Simulation summary

Within r2SCAN with half a core hole, an O atom (neighbours Zn at 1.93 Å (which has 3 O), Zn at 2.02 Å (4 O), In at 2.10 Å (5 O), In at 2.25 Å (6 O); 2.25 Å from the defect) at an O vacancy (charge +2; the missing O was bonded to 1 In and 3 Zn; nearest metals Zn at 1.9 Å, Zn at 2.1 Å, In at 2.6 Å, Zn at 2.9 Å and Ga at 3.3 Å) in a-InGaZnO4 obtained at a quenching rate of 270 K ps⁻¹ (remark: such values missed their lab check; a learned potential made the glass; includes a lasting rearrangement of the glass) is found to have an E_onset(with defect) − E_onset(without defect) for the same atom's O K-edge absorption of 0.38 eV and a shift of the intensity-weighted mean energy of the O K-edge absorption vs. the same atom with the defect absent of 0.33 eV.
Within r2SCAN with half a core hole, an O atom (neighbours Zn at 1.92 Å (which has 4 O), Zn at 1.97 Å (4 O), Zn at 1.99 Å (4 O), In at 2.22 Å (6 O); 3.55 Å from the defect) at an O vacancy (charge 0; the missing O was bonded to 4 Zn; nearest metals Zn at 1.6 Å, Zn at 1.7 Å, Zn at 1.8 Å, Zn at 2.4 Å and Zn at 3.4 Å) in non-crystalline In-Zn oxide of metal composition In:Zn = 1:2 (remark: such values missed their lab check; a learned potential made the glass) is found to have an E_onset(with defect) − E_onset(without defect) for the same atom's O K-edge absorption of -0.01 eV and a shift of the intensity-weighted mean energy of the O K-edge absorption vs. the same atom with the defect absent of 0.09 eV.
Within r2SCAN with half a core hole, an O atom (of a hydroxyl; neighbours In at 2.13 Å (which has 5 O), Zn at 2.25 Å (4 O), In at 2.28 Å (6 O); H at 1.018 Å; 1.02 Å from the defect) at interstitial H (charge +1; as a hydroxyl; nearest metals In at 2.5 Å, In at 2.6 Å, Zn at 2.7 Å, In at 2.8 Å and Zn at 2.9 Å) in non-crystalline In-Zn oxide of metal composition In:Zn = 2:1 (remark: such values missed their lab check; a learned potential made the glass) is found to have an E_onset(with defect) − E_onset(without defect) for the same atom's O K-edge absorption of 1.98 eV and a shift of the intensity-weighted mean energy of the O K-edge absorption vs. the same atom with the defect absent of 1.70 eV.
An O atom (neighbours Zn at 1.83 Å (which has 3 O), Zn at 1.96 Å (4 O), Zn at 2.02 Å (4 O), In at 2.40 Å (6 O); 2.82 Å from the defect) at an O vacancy (charge +2; the missing O was bonded to 1 Ga and 3 Zn; nearest metals Zn at 2.2 Å, Ga at 2.2 Å, Zn at 2.2 Å, Zn at 2.6 Å and Ga at 3.2 Å) in amorphous In-Ga-Zn oxide (In:Ga:Zn = 2:1:3) was studied in r2SCAN with a full core hole (remark: such values missed their lab check; a learned potential made the glass; includes a lasting rearrangement of the glass), where its E_onset(with defect) − E_onset(without defect) for the same atom's O K-edge absorption equals 0.00 eV and its shift of the intensity-weighted mean energy of the O K-edge absorption vs. the same atom with the defect absent equals 0.07 eV.
An O atom (neighbours Ga at 1.84 Å (which has 4 O), Ga at 1.87 Å (4 O), Ga at 1.97 Å (5 O); 3.14 Å from the defect) at an O vacancy (charge +2; the missing O was bonded to 3 Ga; nearest metals Ga at 1.5 Å, Ga at 2.0 Å, Ga at 2.8 Å, Ga at 3.0 Å and Ga at 3.4 Å) in amorphous Ga-Zn oxide (Ga:Zn = 5:1) was studied in LAK with a full core hole on r2SCAN geometries (remark: such values missed their lab check; a learned potential made the glass), where its E_onset(with defect) − E_onset(without defect) for the same atom's O K-edge absorption equals -0.47 eV and its shift of the intensity-weighted mean energy of the O K-edge absorption vs. the same atom with the defect absent equals 0.28 eV.
An O atom (neighbours Zn at 1.95 Å (which has 4 O), Zn at 2.12 Å (4 O), In at 2.19 Å (5 O), In at 2.35 Å (6 O); 2.2 Å from the defect) at an O vacancy (charge +2; the missing O was bonded to 1 In and 4 Zn; nearest metals Zn at 2.0 Å, Zn at 2.1 Å, Zn at 2.3 Å, In at 2.4 Å and Zn at 3.0 Å) in non-crystalline In-Zn oxide of metal composition In:Zn = 1:3 was studied in LAK with a full core hole on r2SCAN geometries (remark: such values missed their lab check; a learned potential made the glass; includes a lasting rearrangement of the glass), where its E_onset(with defect) − E_onset(without defect) for the same atom's O K-edge absorption equals 0.07 eV and its shift of the intensity-weighted mean energy of the O K-edge absorption vs. the same atom with the defect absent equals -0.02 eV.
Within r2SCAN with a full core hole, an O atom (neighbours Ga at 1.91 Å (which has 3 O), In at 2.09 Å (6 O), In at 2.10 Å (6 O); 3.18 Å from the defect) at an O vacancy (charge 0; the missing O was bonded to 1 In and 2 Ga; nearest metals Ga at 1.5 Å, Ga at 1.8 Å, In at 2.9 Å, In at 2.9 Å and Zn at 3.2 Å) in amorphous indium gallium zinc oxide with an atomic ratio of In:Ga:Zn = 1:2:1 (remark: such values missed their lab check; a learned potential made the glass) is found to have an E_onset(with defect) − E_onset(without defect) for the same atom's O K-edge absorption of -0.45 eV and a shift of the intensity-weighted mean energy of the O K-edge absorption vs. the same atom with the defect absent of 0.08 eV.
Within r2SCAN with half a core hole, an O atom (neighbours Ga at 1.78 Å (which has 4 O), Ga at 1.79 Å (4 O); 3.12 Å from the defect) at an O vacancy (charge +2; the missing O was bonded to 2 In and 1 Ga; nearest metals In at 2.2 Å, In at 2.3 Å, Ga at 2.8 Å, Ga at 3.3 Å and Ga at 3.5 Å) in non-crystalline In-Ga oxide of metal composition In:Ga = 1:2 (remark: such values missed their lab check; a learned potential made the glass; includes a lasting rearrangement of the glass) is found to have an E_onset(with defect) − E_onset(without defect) for the same atom's O K-edge absorption of -1.49 eV and a shift of the intensity-weighted mean energy of the O K-edge absorption vs. the same atom with the defect absent of -0.60 eV.
An O atom (neighbours Ga at 1.83 Å (which has 4 O), Zn at 1.85 Å (3 O), Zn at 2.01 Å (4 O); 2.59 Å from the defect) at an O vacancy (charge 0; the missing O was bonded to 2 Ga and 1 Zn; nearest metals Ga at 1.5 Å, Ga at 1.6 Å, Zn at 2.4 Å, Ga at 3.3 Å and Zn at 3.5 Å) in amorphous indium gallium zinc oxide with an atomic ratio of In:Ga:Zn = 1:3:6 was studied in LAK with a full core hole on r2SCAN geometries (remark: such values missed their lab check; a learned potential made the glass), where its E_onset(with defect) − E_onset(without defect) for the same atom's O K-edge absorption equals -0.40 eV and its shift of the intensity-weighted mean energy of the O K-edge absorption vs. the same atom with the defect absent equals -0.10 eV.
Within r2SCAN with a full core hole, an O atom (neighbours In at 2.10 Å (which has 5 O), In at 2.11 Å (6 O), In at 2.14 Å (5 O), In at 2.34 Å (6 O); 2.11 Å from the defect) at an O vacancy (charge +2; the missing O was bonded to 4 In; nearest metals In at 2.1 Å, In at 2.4 Å, In at 2.6 Å, In at 3.1 Å and In at 3.1 Å) in amorphous In-Zn oxide (In:Zn = 5:1) (remark: such values missed their lab check; a learned potential made the glass) is found to have an E_onset(with defect) − E_onset(without defect) for the same atom's O K-edge absorption of 0.33 eV and a shift of the intensity-weighted mean energy of the O K-edge absorption vs. the same atom with the defect absent of 0.03 eV.
An O atom (neighbours Zn at 2.07 Å (which has 3 O), Zn at 2.11 Å (5 O), Zn at 2.11 Å (4 O), Zn at 2.14 Å (4 O), In at 2.24 Å (6 O); 2.58 Å from the defect) at an O vacancy (charge 0; the missing O was bonded to 4 Zn; nearest metals Zn at 1.7 Å, Zn at 1.7 Å, Zn at 1.8 Å, Zn at 2.4 Å and Zn at 3.2 Å) in non-crystalline In-Zn oxide of metal composition In:Zn = 1:5 was studied in r2SCAN with half a core hole (remark: such values missed their lab check; a learned potential made the glass), where its E_onset(with defect) − E_onset(without defect) for the same atom's O K-edge absorption equals -0.37 eV and its shift of the intensity-weighted mean energy of the O K-edge absorption vs. the same atom with the defect absent equals -0.33 eV.